DFT results

crystal; symmetry; case; method; Seebeck coefficient (1e+18 cm⁻³ doping, 300 K) [uV/K]; Seebeck coefficient (1e+19 cm⁻³ doping, 300 K) [uV/K]; Seebeck coefficient (1e+20 cm⁻³ doping, 300 K) [uV/K]
triclinic BaGa2P4O14; P-1; conduction electrons; HSE06 + SOC; -409; -217; -71